{"formula": "InGaZnO₄ in the amorphous state", "case": "O atom (bonded to 2 Ga and 1 Zn; 3.31 Å from the defect) at interstitial H (charge +1; as a hydroxyl; nearest metals Ga at 2.4 Å, Ga at 2.5 Å, In at 2.5 Å, In at 2.6 Å and Zn at 3.3 Å)", "xc": "DFT (r2SCAN)", "remark": "not checked against measurements; a learned potential made the glass; without the cell's charged background, about 0.2 eV higher per unit of positive charge; with the core hole its sign may differ", "initial-state chemical shift of the O 1s binding energy from its mean in the defect-free film [eV]": 0.59, "change in the atom's initial-state O 1s binding energy on introducing the defect [eV]": 0.08}
{"formula": "a parallel bilayer of WSe2 sliding from AbA BcB to AbA CaC stacking", "case": "at +1% biaxial strain, sites lettered from the bottom, anions in capitals", "xc": "r²SCAN+rVV10", "remark": "not checked against measurements", "shear domain-wall energy per unit length in the FK model [eV/nm]": 0.893, "energy per unit length of a tensile strain soliton (FK model) [eV/nm]": 1.412, "tensile DW width (FK model) [nm]": 6.74}
{"formula": "amorphous HfO₂ film surface with an areal OH density of 6.7/nm²", "case": "reaction RuCp2 → Ru(C5H5)* + C5H5* (RuCp2 = bis(cyclopentadienyl)ruthenium), 1.19 nm² cell, gas at 10 Pa", "xc": "transition-state theory on optB88-vdW//r²SCAN+rVV10", "remark": "r2SCAN+rVV10 missed its lab check on sticking probabilities; a higher saddle may lie on the way; a lower path may exist; crowded by its periodic images; one patch of a glass that a learned potential made; the product can fall back, so it assumes a further step that takes 1 s; the saddle covers only part of the step; the saddle may be that of another motion; with estimated vibrations", "log10 of the net rate per site in s⁻¹ at 150 °C, ignoring competing reactions": -24.1, "log10 of the net rate per site in s⁻¹ at 250 °C, ignoring competing reactions": -21.8, "log10 of the net rate per site in s⁻¹ at 350 °C, ignoring competing reactions": -20.5, "log10 of the net rate per site in s⁻¹ at 450 °C, ignoring competing reactions": -19.6}
{"formula": "Si", "sg": "#227", "case": "ordered In-for-Si substitution (1 per 16 Si sites), neutral Si15In cell of symmetry F-43m, in shear on (111) along [11-2], other stresses relaxed", "xc": "DFT (r2SCAN)", "Cauchy shear stress at 1.4% shear strain [GPa]": 0.51, "Cauchy shear stress at 3.5% shear strain [GPa]": 1.28, "Cauchy shear stress at 7% shear strain [GPa]": 2.66, "Cauchy shear stress at 10.5% shear strain [GPa]": 4.00, "Cauchy shear stress at 14% shear strain [GPa]": 5.11, "Cauchy shear stress at 17.5% shear strain [GPa]": 5.95}
{"formula": "surface reaction Zn(C₂H₅)₂_ads → Zn(C₂H₅)_ads + C₂H₅_ads over Cu(111)", "xc": "rev-vdW-DF2", "remark": "this method missed its lab check; it probably has a faster way to split; no saddle, as the path falls straight to the products; a reactant or product has no intact minimum", "apparent activation energy along the proposed path, relative to the reactant in the gas phase [eV]": -0.81}
{"formula": "H-covered 4H-SiC(0001) with bilayer steps", "case": "band of the Si-H stretch of SiH bonded to three C (one mode per cell) at the reacting site before the step H* + H* → H2(g) (at an atom of a step's edge and the lower terrace's nearest (C-H and Si-H); with very narrow terraces), 2.6 nm² cell", "xc": "rev-vdW-DF2", "remark": "not checked against measurements", "absolute IR intensity A per cell (E-field perpendicular to the surface) [km/mol]": 11}
{"formula": "gaseous SeMeCl⁻", "case": "doublet, anion of: chloro(methyl)selenium", "xc": "ωB97X-D3(BJ)", "net Hirshfeld charge on the Se atom [e]": -0.26, "charge on the methyl ligand from Hirshfeld population analysis [e]": -0.13, "net Hirshfeld charge on the Cl atom [e]": -0.62, "Hirshfeld spin population on the Se atom": 0.70, "CH3 spin population (Hirshfeld)": 0.04, "Hirshfeld spin population on the Cl atom": 0.25}
{"formula": "clean W(110)", "case": "reaction [C4H11O3Si]* + Mo(CO)6 → [C4H11O3Si]Mo(CO)5* + CO at a full inhibitor layer of butyltrihydroxysilane (bound by Si(nBu)(OH)3 → SiC4H11O3* + ½ H2; 5.4 per nm²), 1.48 nm² cell, gas at 10 Pa", "xc": "transition-state theory on rev-vdW-DF2//r²SCAN+rVV10", "remark": "not checked against measurements; from a constrained structure, not a true saddle; the final products' energy is unknown; with estimated vibrations", "log10 of the net rate per site in s⁻¹ at 150 °C, ignoring competing reactions": -53.1, "log10 of the net rate per site in s⁻¹ at 250 °C, ignoring competing reactions": -43.5, "log10 of the net rate per site in s⁻¹ at 350 °C, ignoring competing reactions": -36.9}
{"formula": "H-covered GaN(0001)", "case": "reaction CH3(g) + H* → CH4(g) (abstraction by a radical) at a surface Ga atom, H on three top atoms in four, 1.05 nm² cell", "xc": "r²SCAN+rVV10", "difference in zero-point energy between the transition state and the adsorbed state [eV]": -0.05, "ZPE contribution to the saddle-point energy relative to the separated reactants [eV]": 0.06, "change in the pre-reaction adsorption energy on including ZPE [eV]": 0.12, "zero-point vibrational contribution to the energy of reaction, from isolated reactants to isolated products [eV]": 0.20}
{"formula": "interstitial O₂ in an amorphous In–Ga–Zn oxide with atomic ratio In:Ga:Zn = 3:1:1", "case": "at a site beside a void where it rests at charge 0 as a triplet O2 molecule, with O bonded to no metal, and O bonded to no metal", "xc": "DFT (r2SCAN)", "remark": "a learned potential made the glass; not checked against measurements, and a related check on crystals missed; one site in one model; includes a lasting rearrangement of the glass", "trap depth Ec − Et (0/-2) [eV]": 0.23, "trap depth Ec − Et (0/-1) [eV]": 0.28, "trap depth Ec − Et (-1/-2) [eV]": 0.18}
{"formula": "clean Ru(0001)", "case": "HfCl4 adsorbed on a full inhibitor layer of thiophene (bound by thiophene → C4H4S*; 2.5 per nm²), 1.57 nm² cell, gas at 10 Pa", "xc": "transition-state theory on rev-vdW-DF2//r²SCAN+rVV10", "remark": "not checked against measurements; with estimated vibrations", "log10(θ) at adsorption-desorption equilibrium for the intact molecule, 250 °C, reactions ignored": -5.6}
{"formula": "amorphous Al2O3 with 7.2 OH per nm²", "case": "reaction aniline → NHPh* + H* (by N-H scission), 1.11 nm² cell", "xc": "r²SCAN+rVV10", "remark": "not checked against measurements; one patch of a glass that a learned potential made; other bonds change too; the slab has a lower form", "reaction energy to the adsorbed products, relative to the separated reactants [eV]": -0.71}
{"formula": "SiBrCl₃* → SiBrCl₂* + Cl* on C49 TiSi₂(021) (Si-terminated, a < c < b setting)", "xc": "RPBE//rev-vdW-DF2", "remark": "the reactant is unbound in this method, so this means little", "energy barrier for the surface reaction from the adsorbed initial state [eV]": 0.98}
{"formula": "amorphous gallium zinc oxide with an atomic Ga:Zn ratio of 5:1", "case": "Ga atom (bonded to 4 O; 2.30 Å from the defect) at interstitial H (charge -1; as a hydroxyl; nearest metals Ga at 2.3 Å, Zn at 2.4 Å, Ga at 2.5 Å, Ga at 2.6 Å and Ga at 2.7 Å)", "xc": "HSE06 on r²SCAN geometries", "remark": "such values missed their lab check; a learned potential made the glass; metals trap two of the electrons, and in HSE06 such forms are almost never as stable as charge +1; includes a lasting rearrangement of the glass", "⁷¹Ga C_Q [MHz]": 15.3}
{"formula": "amorphous In-Zn oxide (In:Zn = 1:2)", "case": "O atom (bonded to 1 In and 2 Zn at 1.94 to 2.03 Å), defect-free, quenched sample 1", "xc": "HSE06 on r²SCAN geometries", "remark": "such values missed their lab check; a learned potential made the glass", "¹⁷O quadrupolar coupling constant C_Q [MHz]": 3.91}
{"formula": "perovskite compound CdSnO₃", "case": "stress-free, space group Pnma, pseudocubic axes a ≤ b ≤ c", "xc": "DFT (LDA)", "remark": "not checked against measurements", "average cation–anion–cation bond angle between linked octahedra [degrees]": 141.9, "largest cell-angle deviation Δθ_max from 90° [degrees]": 1.3}
{"formula": "Al(CH₃)Br on Mo(321)", "xc": "rev-vdW-DF2", "remark": "this method missed its lab check; some starts fell apart, so it may be short-lived", "formation energy (reference phases: Al(s), HBr(g), CH₄(g), H₂(g)) [eV]": -2.87}
{"formula": "amorphous SiO₂ film surface with an areal OH density of 4.1/nm²", "case": "reaction [C2H2O2]H* + RuO4 → [C2H2O2]ORuO2(OH)* at a full inhibitor layer of acetic acid (bound by AcOH + OH* → C2H3O2* + H2O; 3.4 per nm²), less one molecule per cell,, 1.45 nm² cell", "xc": "r²SCAN+rVV10", "remark": "not checked against measurements; one patch of a glass that a learned potential made; the slab has a lower form", "transition-state energy relative to the separated reactants [eV]": 0.74, "barrier height measured from the adsorbed state [eV]": 1.29, "reaction energy to the adsorbed products, relative to the separated reactants [eV]": -1.28}
{"formula": "HfO₂ (polar orthorhombic Pca2₁) doped with Sr on 3.12% of the cation sublattice and charge-balanced by vacancies on 1.56% of O sites", "case": "(111) film at +1% biaxial strain, one quasi-random Hf31SrO63 cell, single domain, axis 1 the long one and 3 along the polarization as counted from fluorite", "xc": "DFT (r2SCAN)", "remark": "not checked against measurements", "33 component of the piezoelectric stress tensor e [C m⁻²]": -1.26, "31 component of the piezoelectric stress tensor e [C m⁻²]": -2.15, "32 component of the piezoelectric stress tensor e [C m⁻²]": -1.61, "15 component of the piezoelectric stress tensor e [C m⁻²]": -0.42, "24 component of the piezoelectric stress tensor e [C m⁻²]": 0.50}
{"formula": "Ni/Si-terminated NiSi(111) with one Ni atom 1.7 Å below the surface replaced by Hf", "case": "axes b < a < c, Hf relaxes off the site", "xc": "rev-vdW-DF2", "remark": "this method missed its lab check on pure metals; a host atom moved far off its site", "ΔE for host + Hf(s) → host with Hf replacing one Ni + Ni(s, ferromagnetic) [eV]": 0.89}
{"formula": "anatase TiO₂", "case": "aluminum diffusing interstitially, path: the lowest for long-range travel, charge +3", "xc": "DFT (PBEsol)", "remark": "not checked against measurements", "lowest principal value of the migration dipole tensor, P_saddle − ⟨P_ground⟩ with the ground state averaged over its orientations (positive when it dilates the lattice) [eV]": -4.1, "intermediate principal value of the saddle-point elastic dipole tensor relative to the orientation-averaged ground state (positive = expansive) [eV]": -1.1, "largest principal value of the saddle-point elastic dipole tensor relative to the orientationally averaged ground-state dipole tensor (positive for lattice expansion) [eV]": 4.8}
{"formula": "gas-phase dissociative ionization e⁻ + S(OH)(OEt) → S(OEt)⁺ + OH + 2 e⁻", "xc": "ωB97M-V//ωB97X-D3(BJ)", "remark": "not checked against measurements", "thermodynamic threshold energy at 0 K [eV]": 11.81}
{"formula": "unsupported (011) nanosheet comprising 8 cationic layers of m-Hf₀.₅Zr₀.₅O₂ (P21/c)", "case": "Hf and Zr in alternate planes, at +3% biaxial strain, bare", "xc": "r²SCAN+rVV10", "remark": "not checked against measurements", "mean Bader charge of the cations in cation layer 1 from the higher-vacuum-level face [e]": 2.59, "mean Bader charge of the cations in cation layer 2 from the higher-vacuum-level face [e]": 2.66, "mean Bader charge of the cations in cation layer 3 from the higher-vacuum-level face [e]": 2.67, "mean Bader charge of the cations in cation layer 4 from the higher-vacuum-level face [e]": 2.67, "mean Bader charge of the cations in cation layer 5 from the higher-vacuum-level face [e]": 2.67, "mean Bader charge of the cations in cation layer 6 from the higher-vacuum-level face [e]": 2.67}
{"formula": "diamond-cubic Ge", "sg": "Fd-3m", "case": "Ga on Ge's site, in its lowest form at each charge", "xc": "DD-r²SCAN", "ΔV_rel (q = -1, EF = EV) [Å³]": 0.6, "relaxation volume of the defect with charge -1, electron chemical potential at the CBM [Å³]": -7.1, "linear strain dependence of the formation energy under in-plane biaxial tension on (001), defect charge -1, Fermi level pinned at the valence band edge [meV/%]": -4, "strain derivative of the defect formation energy under uniaxial tension along [110], charge state -1, Fermi level at the VBM [meV/%]": -2}